Calculated properties

At the PBEsol ΔSCF on r2SCAN+rVV10 geometries level, a C atom (in C6H18HfN3; bonded to 3 H and N; one of 6 alike) of the adsorbed product of the step O-H* + Hf(NMe2)4 → O-Hf(NMe2)3* + HNMe2 on monoclinic ZrO2(-111) hydroxylated to 4.5 bridged OH groups/nm² (surface concentration Γ = 0.75 nm⁻²) (remark: not checked against measurements; the product may have lower forms) shows a core-level C 1s binding-energy shift (relative to C bonded to 3 H and N in gaseous Hf(NMe2)4, a mean over 8 such atoms) of -0.86 eV.
At the PBEsol level, the band of the antisymmetric Si-N stretch of N bonded to Hf and two Si (one mode per cell) at the reacting site after the step N-H* + HfBr4 → N-HfBr3* + HBr on β-Si3N4(0001) with 6.0 NH2 and 6.0 NH per nm² (1.5 nm² cell) (remark: not checked against measurements; the product may have lower forms) shows an infrared intensity (per cell, field normal to the surface) of 35 km/mol.
According to PBEsol, the band of the antisymmetric N-C stretch of CH3 bonded to N (the higher in wavenumber of 2 such; one mode per cell) at the reacting site after the step O-H* + SiMe2(NMe2)2 → O-SiMe(NMe2)2* + CH4 on α-cristobalite SiO2(101) with 4.9 single silanols per nm² (1.6 nm² cell) (remark: such values missed their lab check in r2SCAN+rVV10; the product may have lower forms) has a harmonic wavenumber of 1211 cm-1.
At the r²SCAN level, a Ga atom (bonded to 5 O; 3.24 Å from the defect) at interstitial H (charge -1; as a hydroxyl; nearest metals Ga at 2.4 Å, Ga at 2.6 Å, Zn at 2.6 Å, Ga at 2.7 Å and Zn at 2.9 Å) in amorphous GaZnO_x (Ga/Zn = 5/1) (remark: not checked against measurements; a learned potential made the glass; metals trap two of the electrons; includes a lasting rearrangement of the glass; without the cell's charged background, about 0.2 eV higher per unit of positive charge; with the core hole its sign may differ) shows an initial-state Ga 1s binding-energy shift (relative to its element's mean in the defect-free film) of 0.32 eV and an initial-state Ga 1s binding-energy shift (relative to the same atom without the defect) of 0.24 eV.
According to DLPNO-CCSD(T)/CBS//B3LYP-D4 plus ωB97M-V/SMD solvation, the aqueous oxidation of the Si-Si bond of SiH3-SiH3 (a cluster model of silicon) by H2O2 with HCl (stepwise oxidation mechanism, with 3 additional explicit waters, etchant as a preformed complex at 1 M) (remark: this method missed its lab check; in ωB97M-V/SMD it lies below a neighboring minimum, so is no barrier from that side) has a Gibbs energy of the second transition state relative to the separated reactants (Si-O forms, Si-Si breaks and O-O breaks, 25 °C) of 137.3 kJ/mol.
At the r2SCAN+rVV10 level, partially Cl-substituted Ge(110):H (one H per top Ge atom, 8.8 H nm⁻² exchanged for Cl) (periodic surface cell, 1.36 nm² in area) shows a number of broken back bonds in the cell of 0.
According to LDA, perovskite SrZrO3 with 1 Zn for Zr and 2 La for Sr in 8 formula units (lowest arrangement found, stress-free, space group P1, pseudocubic axes a ≤ b ≤ c, single domain at 0 K and fixed strain) (remark: not checked against measurements; the cell is polar, so this may be a frozen ferroelectric's response) has a permittivity between fields of ±1 MV/cm (along a) of 32.8, a polarization induced by 1 MV/cm (along a, in the stiffer sense) of 2.78 μC/cm², an energy density stored at 1 MV/cm (along a, in the stiffer sense) of 1.39 J/cm³, a polarization induced by 1 MV/cm (along a, in the softer sense) of 2.84 μC/cm² and an energy density stored at 1 MV/cm (along a, in the softer sense) of 1.42 J/cm³.
According to r²SCAN, an O atom (bonded to 1 In, 1 Ga and 1 Zn at 1.86 to 2.20 Å) in amorphous mixed oxide of indium, gallium and zinc in the atomic proportions 1:4:1 (melt-quench model no. 3, without defects) (remark: such values missed their lab check; a learned potential made the glass; the sign means little, as η is near 1) has a quadrupole coupling C_Q of ¹⁷O of 5.06 MHz and a field-gradient asymmetry η of 0.96.
At the DD-PBE0 on HSE06 geometries level, a scandium dopant on a silicon site (Sc_Si) in sinoite (disilicon dinitride oxide) (charge 0, spin 1/2, about C1 symmetry, nucleus: Sc with 1 O at 1.87 Å and 4 N at 1.98 to 2.86 Å, part of the defect, 2.19 Å from the atom with the most spin) (remark: not checked against measurements) shows a quadrupole coupling eQVzz/h of ⁴⁵Sc of -53.8 MHz.
According to HSE06+rVV10 on r2SCAN+rVV10 geometries, one Cs atom on free-standing single-layer 1T-PtSe2 with one Pt atom removed (remark: the same calculation in r2SCAN+rVV10 missed its lab check; a much deeper state that heals the lattice may be missing) has a binding energy (at its deepest site, against the free atom, positive if bound) of 3.26 eV and an energy relative to an adatom on the pristine sheet (at its deepest site) of -1.13 eV.
At the ωB97M-V/SMD//B3LYP-D4 with 12 explicit outer waters and a learned potential's vibrations level, the aqueous conversion of [Cr(C6H5O2)(H2O)4]²⁺ (octahedral, quartet, ligand bound by 1 phenolic O and 1 phenolic OH, protonated at coordinated phenolic O) to [Cr(C6H5O2)(H2O)5]²⁺ (octahedral, quartet, ligand bound by 1 phenolic O, protonated at phenolic O) (balanced by liquid water; ligand, in any protonation state: catecholate) (remark: not checked against measurements; unsure by about 10 kJ/mol) shows a standard Gibbs energy change at 25 °C of 15.0 kJ/mol.
According to r2SCAN+rVV10, manganese substituting for scandium at the coincidence interface of Al3Sc(111) with two graphene layers (preferred site, 1 solute/0.87 nm², 3:16 surface cells, twisted by 30°, graphene strained by 1.8% and 1.8% in plane) (remark: an idealized interface, with no sites tried inside the graphene) has a shortest Mn-Al distance from the solute of 2.65 Å, a Bader charge of the Mn solute of -0.12 e, a Hirshfeld magnetic moment of the Mn solute of 3.48 μB and a Voronoi volume of the Mn solute of 19.5 Å³.